Simulation summary

| crystal | case | functional | remark | log k (base 10, k in s⁻¹) for the surface reaction from the adsorbed state at 400 °C |
|---|---|---|---|---|
| methylated amorphous SiO2 with 2.8 Si-CH3/nm² and 1.4 OH/nm² (model of SiOCH) | reaction O-H* + TaCl5 → O-TaCl4* + HCl at a full inhibitor layer of (dimethylamino)trimethylsilane (bound by SiMe3(NMe2) + H* → SiC3H9* + C2H7N; 0.7 per nm²), supercell area 1.45 nm², p_gas = 10 Pa | transition-state theory on optB88-vdW//r²SCAN+rVV10 | not checked against measurements; one patch of a glass that a learned potential made; the slab may have a lower form; with estimated vibrations | -2.1 |